DFT results

α-cristobalite SiO2(101) slab with single (Q3) silanols at a coverage of 4.9 nm⁻², C atom (bonded to 2 H, C and In; one of 3 alike) of intact adsorbed InEt3, coverage 0.61 per nm² by r²SCAN ΔSCF on r²SCAN+rVV10 geometries (remark: its lab check passed, but had no case like this) → C 1s core-level binding energy (CLBE, from the surface's pre-adsorption vacuum level, aligned to one measured peak) 288.71 eV
2×1-reconstructed Si(100) slab with both atoms of every dimer singly Cl-terminated, C atom (in C4H8O; bonded to 3 H and C) of reacted butanal (inserted into a surface Si-Si bond), coverage 0.85 per nm² by r²SCAN ΔSCF on r²SCAN+rVV10 geometries (remark: other products may be lower) → C 1s core-level binding energy (CLBE, from the surface's pre-adsorption vacuum level, aligned to one measured peak) 289.94 eV
adsorbate-free Ru(0001), C atom (bonded to 3 H and N) of intact adsorbed MeNH2, coverage 0.99 per nm² by PBEsol ΔSCF on r²SCAN+rVV10 geometries (remark: its lab check passed, but had no case like this) → C 1s BE (vs. E_F, one-point calibration to experiment) 285.55 eV
amorphous Al2O3 with 7.2 F atoms/nm², C atom (bonded to 3 H and Ga; one of 2 alike) of intact adsorbed GaMe3, coverage 0.90 per nm² by PBEsol ΔSCF on r²SCAN+rVV10 geometries (remark: its lab check passed, but had no case like this; one small patch, and a learned potential made the glass; the surface is metastable, as it has a lower form; at best metastable, as a reacted form is lower; a bond of the surface opens) → C 1s core-level binding energy (CLBE, from the surface's pre-adsorption vacuum level, aligned to one measured peak) 289.98 eV
Mo(110) surface with a 1/2 ML (2×1) oxygen overlayer in threefold sites, C atom (bonded to 3 C and Ru; one of 2 alike) of intact adsorbed tricarbonyl(2,3-dimethylbutadiene)ruthenium, coverage 0.89 per nm² by r²SCAN ΔSCF on r²SCAN+rVV10 geometries (remark: its lab check passed, but had no case like this; at best metastable, as a reacted form is lower) → C 1s BE (vs. E_F, one-point calibration to experiment) 284.68 eV
bare Co(0001), C atom (bonded to F and 2 C, and to 2 Co of the surface) of intact adsorbed hexafluorobutadiene, coverage 1.19 per nm² by PBEsol ΔSCF on r²SCAN+rVV10 geometries (remark: its lab check passed, but had no case like this) → C 1s BE (vs. E_F, one-point calibration to experiment) 286.56 eV
hydroxylated m-HfO2(001) slab with 7.6 bridge-bonded OH per nm² of surface, C atom (in C8H25HfN4; bonded to 3 H and N; C-N 1.45 Å; one of 6 alike) of reacted Hf(NMe2)4 (turned into C8H25HfN4 (with H from the slab, on Hf and O)), coverage 0.95 per nm² by r²SCAN ΔSCF on r²SCAN+rVV10 geometries (remark: its lab check passed, but had no case like this; other products may be lower) → C 1s core-level binding energy (CLBE, from the surface's pre-adsorption vacuum level, aligned to one measured peak) 291.04 eV